{"formula": "Sc4Hf3TaN8", "sg": "R-3m, No. 166", "case": "Mo substituting for Hf (Mo(Hf)), site fraction 1/6", "xc": "MACE-MPA-0 (machine-learned potential)", "substitutional energy [eV]": 3.09}
{"formula": "6R-tantalum disulfide", "case": "Bi substituting for S (Bi(S)) (site 4 of 4), site fraction 1/16", "xc": "r²SCAN+D3(BJ)+SOC", "remark": "doubtful: it includes the strain energy of another functional's geometry", "substitutional energy [eV]": 2.32}
{"formula": "ZrTaC2", "sg": "P3m1, No. 156", "case": "Pb substituting for Ta (Pb(Ta)) (site 2 of 3), site fraction 1/9", "xc": "BLYP", "remark": "doubtful: it includes the strain energy of another functional's geometry", "substitutional energy [eV]": 7.90}
{"formula": "Mg2Fe3P", "sg": "R-3m, No. 166", "case": "Zn substituting for Fe (Zn(Fe)), site fraction 1/12", "xc": "r²SCAN+rVV10", "remark": "not the ground state", "substitutional energy [eV]": -0.12}
{"formula": "gamma-manganese tetraphosphide", "case": "As substituting for P (As(P)) (site 8 of 8), site fraction 1/32", "xc": "r²SCAN+rVV10", "substitutional energy [eV]": 0.73}
{"formula": "MgYRh", "sg": "Pnma", "case": "Ag substituting for Mg, 1 in 8", "xc": "r²SCAN+SOC", "remark": "doubtful: it includes the strain energy of another functional's geometry", "substitutional energy [eV]": 0.26}
{"formula": "silicon diselenide", "sg": "P2_1/c, No. 14", "case": "Ru substituting for Si (Ru(Si)) (site 2 of 2), site fraction 1/8", "xc": "r²SCAN+rVV10+SOC", "substitutional energy [eV]": 2.13}
{"formula": "Ti8C5", "sg": "R-3m", "case": "Ta substituting for Ti (3-fold site), 1 in 16", "xc": "MS-B86bl", "remark": "doubtful: it includes the strain energy of another functional's geometry", "substitutional energy [eV]": 0.28}
{"formula": "Pt2Si3", "sg": "P6_3/mmc, No. 194", "case": "Rh substituting for Si (Rh(Si)) (6-fold site), site fraction 1/18", "xc": "GGA-PBEsol", "substitutional energy [eV]": 0.65}
{"formula": "ordered ZnS0.75Se0.25", "sg": "P6_3mc, No. 186", "case": "P substituting for Se (P(Se)), site fraction 1/6", "xc": "PET-MAD-S 1.6 (machine-learned potential)", "substitutional energy [eV]": 1.80}
{"formula": "In4Ga4As3Sb5", "sg": "Pmm2, No. 25", "case": "Se substituting for As (Se(As)) (site 3 of 3), site fraction 1/6", "xc": "LDA", "remark": "doubtful: it includes the strain energy of another functional's geometry", "substitutional energy [eV]": -0.10}
{"formula": "dihafnium silicide", "sg": "I4/mcm, No. 140", "case": "Pt substituting for Hf (Pt(Hf)), site fraction 1/16", "xc": "GGA-PBEsol", "substitutional energy [eV]": 0.62}
{"formula": "4H-SiC", "sg": "P63mc", "case": "Zn substituting for Si (site 2 of 2), 1 in 16", "xc": "SevenNet-0 (machine-learned potential)", "substitutional energy [eV]": 3.74}
{"formula": "Ir2CuZn5", "sg": "I4/mmm, No. 139", "case": "Pd substituting for Ir (Pd(Ir)), site fraction 1/8", "xc": "r²SCAN+D3(BJ)-ATM+SOC", "remark": "doubtful: it includes the strain energy of another functional's geometry", "substitutional energy [eV]": -0.54}
{"formula": "Ag2CuAl", "sg": "P4mm, No. 99", "case": "Sn substituting for Al (Sn(Al)), site fraction 1/8", "xc": "optPBE-vdW", "remark": "doubtful: it includes the strain energy of another functional's geometry", "substitutional energy [eV]": 0.97}
{"formula": "In3Ga2P4As", "sg": "Cm, No. 8", "case": "Hg substituting for Ga (Hg(Ga)) (site 2 of 2), site fraction 1/6", "xc": "BEEF-vdW", "remark": "doubtful: it includes the strain energy of another functional's geometry", "substitutional energy [eV]": 1.94}